Computed values

Compound & Space group & Case & Method & Remark & Result \\
\hline
CuGeF$_7$ & No. 74 & - & r²SCAN & - & energy to give off F2 1.18 eV per molecule; mass that the first step gives off as F2 7.1 % \\
α-manganese(IV) fluoride & - & species: F2, floor: F2 1.2 & r²SCAN & - & energy to give off F2 2.99 eV per molecule; mass that the first step gives off as F2 14.5 % \\
RhSrF$_6$ & No. 166 & - & r²SCAN & - & energy to give off F2 3.25 eV per molecule; mass that the first step gives off as F2 6.2 % \\
AgRbCsF$_6$ & No. 8 & - & r²SCAN & - & energy to give off F2 1.43 eV per molecule; mass that the first step gives off as F2 2.9 % \\
HgCoF5 & C2/c & - & r²SCAN+U & - & energy to give off F2 2.87 eV per molecule; mass that the first step gives off as F2 5.4 % \\
elpasolite VNaK$_2$F$_6$ & - & - & r²SCAN+U & - & energy to give off F2 9.43 eV per molecule; mass that the first step gives off as F2 7.1 % \\
potassium hexafluoroaurate(V) (KAuF$_6$) & No. 148 & - & r²SCAN & - & energy to give off F2 1.79 eV per molecule; mass that the first step gives off as F2 10.9 % \\
PdGeF$_8$ & No. 44 & - & r²SCAN & - & energy to give off F2 1.76 eV per molecule; mass that the first step gives off as F2 5.7 % \\
RbKAgF6 & No. 8 & - & r²SCAN & - & energy to give off F2 1.40 eV per molecule; mass that the first step gives off as F2 2.7 % \\
ZrPbF$_8$ & No. 119 & - & r²SCAN+rVV10 & the crystal is unstable & energy to give off F2 1.99 eV per molecule \\
CrKF$_6$ & No. 148 & - & r²SCAN+U & - & energy to give off F2 1.57 eV per molecule; mass that the first step gives off as F2 9.3 % \\
CuSrF$_4$ & No. 140 & species: F2 & r²SCAN & - & energy to give off F2 5.61 eV per molecule; mass that the first step gives off as F2 16.7 % \\
CuDyF$_6$ & No. 87 & - & r²SCAN & - & energy to give off F2 2.08 eV per molecule; mass that the first step gives off as F2 5.6 % \\
silver(III) fluoride (AgF$_3$) & No. 167 & - & r²SCAN & - & energy to give off F2 1.21 eV per molecule; mass that the first step gives off as F2 5.8 % \\
MgNiF6 & R-3 & - & r²SCAN & - & energy to give off F2 1.42 eV per molecule; mass that the first step gives off as F2 9.6 % \\
Na2AgF6 & P21/c & - & r²SCAN+rVV10 & - & energy to give off F2 0.16 eV per molecule; mass that the first step gives off as F2 7.1 % \\
AgGdCaF$_6$ & No. 174 & - & r²SCAN & - & energy to give off F2 4.58 eV per molecule; mass that the first step gives off as F2 2.3 % \\
potassium tetrafluoropalladate(II) (K$_2$PdF$_4$) & No. 12 & - & r²SCAN & - & energy to give off F2 4.99 eV per molecule; mass that the first step gives off as F2 14.6 % \\
tripotassium hexafluorocobaltate (K$_3$CoF$_6$) & No. 14 & - & r²SCAN+U & - & energy to give off F2 4.64 eV per molecule; mass that the first step gives off as F2 6.5 % \\
GdAgF4 & I41/amd & - & r²SCAN & - & energy to give off F2 4.32 eV per molecule; mass that the first step gives off as F2 2.8 % \\
lead(IV) fluoride (PbF$_4$) & No. 139 & - & r²SCAN & - & energy to give off F2 2.09 eV per molecule; mass that the first step gives off as F2 6.7 % \\